thermal ALD of Cu on Cu(111) from Cu(hfac)(cod), then HI, then H2, doses: 10 Pa for 2 s then 100 Pa for 10 s then 100 Pa for 10 s, with 5 s purges, cod: 1,5-cyclooctadiene, hfac: hexafluoroacetylacetonate; a mean-field microkinetic model on r²SCAN+rVV10//rev-vdW-DF2 (worse than guessing on published processes) (remark: this model missed its lab check; the precursor already loosens a ligand as it lands; the model has no sink for the precursor's carbon, so any that stays limits growth; self-limited growth; growth that counts as self-limited may still rise with the dose); net Cu GPC at 200 °C: 3.3 atoms/nm²; net Cu GPC at 400 °C: 1.8 atoms/nm²